HLE16 run on C9H5N (P-1), at 4 gigapascals finished: calculated lowest direct band-gap energy E_dir = 2.984 eV
DD-RSH-CAM run on CdZn4S2Se3 (Imm2) finished: calculated lowest direct band-gap energy E_dir = 2.908 eV
RS-DDH run on LuOH (R-3m) finished: calculated lowest direct band-gap energy E_dir = 5.290 eV
SCAN0 run on NaClF (I4/mmm), biaxially strained by +0.8% in the (110) plane finished: calculated lowest direct band-gap energy E_dir = 4.782 eV
HSE run on Rb2ZrBr5Cl (I4mm) finished: calculated lowest direct band-gap energy E_dir = 3.960 eV
HSE06@PBE run on InBPAs (Pmn21) finished: calculated lowest direct band-gap energy E_dir = 0.878 eV
HSE run on InGa3P3Sb (P3m1) finished: calculated lowest direct band-gap energy E_dir = 0.223 eV
TASK run on C6H10INO2 (P-1) finished: calculated lowest direct band-gap energy E_dir = 4.616 eV